The band of the rock of CH3 bonded to C (the 2nd highest in wavenumber of 5 such; 2 modes per cell) at the reacting site after the step O-HfCl3* + tBuOH → O-HfCl2(OtBu)* + HCl (earlier: HfCl4 binds at O-H and loses Cl as HCl) on (101) surface of α-cristobalite SiO2 with 4.9 Q³ silanols/nm² (A_cell = 1.6 nm²) was studied in r2SCAN+rVV10 (remark: such values missed their lab check in r2SCAN+rVV10; the product may have lower forms), where its intensity-weighted mean harmonic frequency equals 1046 cm⁻¹ and its harmonic band position after H → D exchange equals 831 cm⁻¹.